Computed values

We ran transition-state theory on r²SCAN+rVV10 (no better than guessing on published processes) on the initial uptake of tricarbonyl(2,3-dimethylbutadiene)ruthenium after the inhibitor aniline (100 Pa; a full layer wherever it stays) on bare TiN(100) versus amorphous Si3N4 with 4.3 NH2 and 4.3 NH per nm² (precursor at 10 Pa) (remark: this method missed its lab check on sticking probabilities; first steps on ideal surfaces, not a film's selectivity; one patch of a glass that a learned potential made; the slab has a lower form; this approach missed its lab check on selectivity; uptake on TiN(100) is rough) and found that its decimal log of the ratio of uptake rates on TiN(100) and on Si3N4 at 150 °C is -30.4, its decimal log of the ratio of uptake rates on TiN(100) and on Si3N4 at 250 °C is -25.1 and its decimal log of the ratio of uptake rates on TiN(100) and on Si3N4 at 350 °C is -21.4.